First-principles data

1. As2 Cu4 Sc1 in P4_2/mnm: DFT (PBEsol) volume 14.2 Å³/atom
2. Al2Ge2TeSe in P2/m: r2SCAN0 computed band gap 2.32 eV
3. Ag1 Ga6 Sn1 in Amm2: MACE-MPA-0 (machine-learned potential) formation energy 0.03 eV/atom
4. TiNbCo5Ni in Pmm2, on the lattice of TiNbCo5Al: DFT (PBEsol) net magnetic moment 0.41 μB/atom
5. In1 P1 Pd2 Zr2 in I-42d: DFT (PBEsol) volume 19.4 Å³/atom
6. Cu4 Sc3 in I4/mmm, -1.6% isotropic strain within the (001) plane: SevenNet-0 (machine-learned potential) volume 16.4 Å³/atom
7. MnAl12 in Im-3: PBEsol+DMFT largest lasting moment of a d shell in the paramagnet 0.208 μB, largest instantaneous moment of a d shell 1.948 μB, mass enhancement of the quasiparticles 1.087
8. S5 Se1 Zr3 in R3: GW (G0W0@r2SCAN) computed smallest direct gap 2.306 eV
9. Hf1 O6 Ta1 V1 in P4_2nm: LAK net magnetic moment 0.22 μB/atom
10. C1 Na4 O1 Sr1 in P-6m2: r2SCAN meta-GGA density 2.365 g/cm³, mean distance to the nearest neighbour 2.402 Å, lattice constant a 4.669 Å, lattice constant c 7.719 Å, mean distance from the O site to its 2 nearest neighbours 2.193 Å
11. Br2 Cl1 H1 Tl4 in P2/m, at the lattice parameters of Cs4HClBr2: HSE06 hybrid DFT computed band gap 2.52 eV
12. Pt1 S3 Se3 Sn2 in P3m1: SCAN0 computed smallest direct gap 2.805 eV